Calculated properties

YSn3 (Amm2), (001) surface by r²SCAN => adsorption energy of intact NH3 (r²SCAN) -0.88 eV
monoclinic Ca3AgSi3 (C2/m), (20-1)-oriented surface by r²SCAN => adsorption energy of intact NH3 (r²SCAN) -0.84 eV
α-WB, (112)-oriented surface by r²SCAN => adsorption energy of intact NH3 (r²SCAN) -1.32 eV
orthorhombic ZnSnN2 (Pna21), (010)-oriented surface by r²SCAN => adsorption energy of intact NH3 (r²SCAN) -1.53 eV
orthorhombic Y4GeTe3 (Cmmm), (201)-oriented surface by r²SCAN => adsorption energy of intact NH3 (r²SCAN) -1.03 eV
MoNi14Si (P4/mmm), (101) surface by r²SCAN => adsorption energy of intact NH3 (r²SCAN) -1.31 eV
YMn2Si2 (I4/mmm), (001) surface by r²SCAN => adsorption energy of intact NH3 (r²SCAN) -0.87 eV
tetragonal VNi14Si (P4/mmm), (101)-oriented surface by r²SCAN => adsorption energy of intact NH3 (r²SCAN) -1.21 eV
rhombohedral GaAl2GeSiAs3 (R3m), (11-20)-oriented surface by r²SCAN => adsorption energy of intact NH3 (r²SCAN) -1.75 eV
orthorhombic BaMn2AsN (Cmcm), (112)-oriented surface by r²SCAN => adsorption energy of intact NH3 (r²SCAN) -0.65 eV
monoclinic Y3TaN4 (C2/m), (31-1)-oriented surface by r²SCAN => adsorption energy of intact NH3 (r²SCAN) -0.78 eV
Na2Yb9Sn3O4 (Cmmm), (010) surface by r²SCAN => adsorption energy of intact NH3 (r²SCAN) -0.90 eV
orthorhombic CaMg6Cu6 (Immm), (011)-oriented surface by r²SCAN => adsorption energy of intact NH3 (r²SCAN) -0.93 eV
tetragonal ThCuGeN (P4/nmm), (102)-oriented surface by r²SCAN => adsorption energy of intact NH3 (r²SCAN) -0.92 eV
monoclinic Pr2TbTaN4 (C2/c), (20-1)-oriented surface by r²SCAN => adsorption energy of intact NH3 (r²SCAN) -0.72 eV
UCr4C4 (I4/m), (130) surface by r²SCAN => adsorption energy of intact NH3 (r²SCAN) -1.03 eV
hexagonal BaAlGe (P-6m2), (10-11)-oriented surface by r²SCAN => adsorption energy of intact NH3 (r²SCAN) -0.67 eV
Y4GaZrS4 (I4/m), (310) surface by r²SCAN => adsorption energy of intact NH3 (r²SCAN) -0.93 eV
hexagonal Ba5Mg18Ge13 (P-62m), (11-20)-oriented surface by r²SCAN => adsorption energy of intact NH3 (r²SCAN) -0.98 eV
trigonal CaYGa2As3 (P3m1), (11-20)-oriented surface by r²SCAN => adsorption energy of intact NH3 (r²SCAN) -1.18 eV
NaY4GaS4 (I4/m), (001) surface by r²SCAN => adsorption energy of intact NH3 (r²SCAN) -1.01 eV
Ba6ZnSnO2 (Imm2), (010) surface by r²SCAN => adsorption energy of intact NH3 (r²SCAN) -0.50 eV
monoclinic Ti6CN5 (C2/m), (131)-oriented surface by r²SCAN => adsorption energy of intact NH3 (r²SCAN) -0.71 eV
Mn5Si2 (P41212), (110) surface by r²SCAN => adsorption energy of intact NH3 (r²SCAN) -1.00 eV